Simulation summary

compound & system & method & remark & result \\
\hline
shorted FeCAP made of (001)-oriented Pca21 Hf$_{0.5}$Zr$_{0.5}$O$_2$ and (100)-oriented, oxygen-terminated RuO$_2$ electrodes & 8 cation planes thick, ordered alloy, rutile RuO2 strained to fit the film, abrupt single-domain model, polarization counted from cubic fluorite, with 1/2 O removed and 1/2 N added for each outermost cation at its top interface, polarized away from the top interface & r2SCAN+rVV10 & not checked against measurements; an electrode reconstructed; an energy is sensitive to spin; the reference film became distorted at an interface; includes any change in the interface's reconstruction & energy change from the stoichiometric interface (relative to O2 and N2 at 0 K, uncorrected) 2.52 eV per O replaced \\
shorted FeCAP made of (001)-oriented Pca21 Hf$_{0.5}$Zr$_{0.5}$O$_2$ and (100)-oriented, oxygen-terminated IrO$_2$ electrodes & 8 cation planes thick, ordered alloy, rutile IrO2 strained to fit the film, abrupt single-domain model, polarization counted from cubic fluorite, with 1/2 O removed and 1/2 F added for each outermost cation at its top interface, polarized away from the top interface & PBEsol on r2SCAN+rVV10 geometries & not checked against measurements; the reference film became distorted at an interface; includes any change in the interface's reconstruction & energy change from the stoichiometric interface (relative to O2 and F2 at 0 K, uncorrected) -1.13 eV per O replaced \\
ferroelectric Pca2_1 ZrO$_2$(001) film sandwiched between Mo(110) electrodes under short-circuit conditions & 8 cation monolayers, bcc Mo strained onto the film, atomically abrupt single-domain film, P referred to the centrosymmetric cubic fluorite structure, at the upper interface 1/2 O removed and 1/2 F added per outermost cation, P pointing to the upper interface & PBEsol with a finer k-mesh on r2SCAN+rVV10 geometries & not checked against measurements; includes any change in the interface's reconstruction & energy change from the stoichiometric interface (relative to O2 and F2 at 0 K, uncorrected) 0.25 eV per O replaced \\
a shorted capacitor of polar (Pca21) HfO2 (111) between Ru(0001) electrodes & 6 cation planes thick, hcp Ru strained to fit the film, abrupt single-domain model, polarization counted from cubic fluorite, with 1/2 O removed and 1/2 F added for each outermost cation at its top interface, polarized toward the top interface & RPBE on r2SCAN+rVV10 geometries & not checked against measurements; includes any change in the interface's reconstruction & energy change from the stoichiometric interface (relative to O2 and F2 at 0 K, uncorrected) -0.03 eV per O replaced \\
ferroelectric Pca2_1 HfO$_2$(001) film sandwiched between W(110) electrodes under short-circuit conditions & 8 cation planes thick, bcc W strained to fit the film, abrupt single-domain model, polarization counted from cubic fluorite, with 1/2 O removed and 1/2 N added for each outermost cation at its top interface, polarized away from the top interface & RPBE on r2SCAN+rVV10 geometries & not checked against measurements; includes any change in the interface's reconstruction & energy change from the stoichiometric interface (relative to O2 and N2 at 0 K, uncorrected) 1.85 eV per O replaced \\